Crystal  Symmetry  System  Theory  Remark  Result
Ag₂NaAsO₄(100)  I-42m  9.9 Å film  DFT-LDA  -  CBM depth below vacuum 5.31 eV
Nb₅S₂(110)  I4/mmm  7.1 Å film  GGA-PBEsol  -  E_surf 1.75 J/m2
BiInS₂(010)  P2₁/m  11.1 Å film  HSE  -  CBM depth below vacuum 4.52 eV
Cu₃IrMg₂  R-3m  neutral Ir(Cu) defect, 24-atom cell, from the pure elements  mBEEF  doubtful: it includes the strain energy of another functional's geometry  formation energy E_f 0.17 eV
In₅P₄Sb(010)  Cm  8.5 Å film  HSE  -  ⟨d_NN⟩ 2.557 angstrom; vertical distance between the film's topmost and bottommost nuclei 7.472 angstrom; smallest interatomic separation 2.514 angstrom
BeAl6P2As5  C2  far pair  r²SCAN+D3(BJ)  -  calculated maximum bandgap in the neighbourhood of the Fermi energy 1.561 eV; calculated energy gap between occupied and unoccupied states 0.000 eV
FeCo2Ni  R3m  Ga substituting for Ni, 11.1% Ga  r²SCAN  -  D(E) averaged from about 0.4 eV below to about 0.4 eV above E_F 0.793 states/eV per atom; spin polarization ratio near the Fermi energy -64.71 %; total spin moment m_s of the cell 61.22 Bohr magnetons; highest spin magnetic moment among all atomic sites 2.763 Bohr magnetons
layered perovskite ZnK₂F₄  -  neutral V(F) defect (2-fold site), 35-atom cell  r²SCAN  -  maximum atomic displacement in the host lattice 0.158 angstrom